When the reaction CCH2CHCCCHCHC* + O* → CCHCHCCCHCHC* + OH* on Ir(100) is calculated with RPBE//rev-vdW-DF2 (remark: not checked against measurements), the reaction energy (each species adsorbed separately) is -0.13 eV.
We ran optB88-vdW//rev-vdW-DF2 on CCN* dissociation into CN* and C* on the Ni/Si-terminated NiSi(111) surface (remark: not checked against measurements; the surface itself rearranges) and found that its reaction energy (each species adsorbed separately) is 0.61 eV.
When the reaction CH3CH2OH* → CH3CH2O* + H* on Ru(0001) precovered with 2.9 tmm per nm² (1.02 nm² cell, tmm: trimethylenemethane) is calculated with rev-vdW-DF2 (remark: not checked against measurements), the reaction energy (each species adsorbed separately) is -0.43 eV.
When the reaction Al(CH3CH(CH2)CH3)I* → AlI* + CH3CH(CH2)CH3* on Al/Cu-terminated η2-CuAl(001) (axes b < c < a) is calculated with optB88-vdW//rev-vdW-DF2 (remark: this method puts whole depositions too far uphill), the reaction energy (each species adsorbed separately) is -0.19 eV.
We ran HSE06-D3(BJ)//r2SCAN+rVV10 on the reaction PH2* → PH* + H* (decomposition of an adsorbed fragment; the group's H moves to a surface Ge atom that is two bonds from its site, and its P atom bonds to a surface Ge atom that is two bonds from its site) at the two atoms of one dimer (Ge-PH2 and Ge-H) on otherwise clean Ge(001)-2×1, strained by +1.5% in its plane (2.64 nm² cell) (remark: not checked against measurements; a state with two lone dangling bonds may have a lower, spin-polarized form) and found that its reaction energy is 0.57 eV.
We ran rev-vdW-DF2 on the reaction AlH2(acac)* → AlH2* + acac* on Al/Cu-terminated θ-CuAl2(101) (acac: acetylacetonate) (remark: this method puts whole depositions too far uphill) and found that its reaction energy (each species adsorbed separately) is 0.63 eV.
When the adsorbed-state conversion of Hf(NH3)F3 into Hf(NH2)(HF)F2 on (100)-oriented HfN with hafnium/nitrogen surface termination is calculated with r2SCAN+rVV10//rev-vdW-DF2 (remark: this method puts whole depositions too far uphill), the reaction energy (each species adsorbed separately) is 1.57 eV.
When the reaction NH3* + O* → NH2* + OH* on Si/Ti-terminated Ti5Si3(0001) is calculated with rev-vdW-DF2 (remark: not checked against measurements; the program warned about an electronic state; an adsorbed atom has sunk below the surface), the reaction energy (each species adsorbed separately) is 0.80 eV.